Fm-3m Cu(100) on P21 HfZrO4(001) [ferroelectric hafnia (100)]
functional: r2SCAN+rVV10 with HSE06 band edges
remark: this method failed a lab check: a barrier's change between two metals on one substrate
Schottky barrier Φn: 1.34 eV
Schottky barrier Φp: 4.38 eV

Mo2N(001)/ZrIr3(100) junction
functional: r2SCAN+rVV10
work of separation: 4.57 J m-2
minimum distance across the interface d_min: 2.14 Å
Φ(film) − Φ(substrate): -1.52 eV